DFT results

Q: What does r2SCAN+rVV10 give for HBr/InP(110) (8.2 molecules nm⁻² adsorbed on the clean surface) (A = 1.47 nm² per surface cell) (remark: a rebuilt layer, which a real surface needn't reach; this method missed its lab check on level shifts)?
A: The surface-modification-induced change in vacuum level relative to the electrostatic potential at the slab center is 0.28 eV.

Task: estimate the rev-vdW-DF2//r2SCAN+rVV10 result for OH-terminated amorphous HfO₂ (6.7 nm⁻² initially) after OH-to-Br exchange of 3.3 nm⁻² (A = 1.20 nm² per surface cell) (remark: a rebuilt layer, which a real surface needn't reach; one patch of a glass that a learned potential made).
Answer: surface-modification-induced change in vacuum level relative to the electrostatic potential at the slab center 1.48 eV

Task: estimate the r2SCAN+rVV10 result for a rearranged form of bare β-Ga2O3(010), after adsorbing 15.3 HCl per nm² (1.37 nm² cell) (remark: a rebuilt layer, which a real surface needn't reach).
Answer: surface-modification-induced change in vacuum level relative to the electrostatic potential at the slab center -0.42 eV

Task: estimate the RPBE//r2SCAN+rVV10 result for bare buckled-dimer Si(100), p(2×2) cell, following bromine adsorption to 1.7 × 10¹⁴ cm⁻² (A = 1.18 nm² per surface cell) (remark: r2SCAN+rVV10 missed its lab check on level shifts).
Answer: surface-modification-induced change in vacuum level relative to the electrostatic potential at the slab center 0.20 eV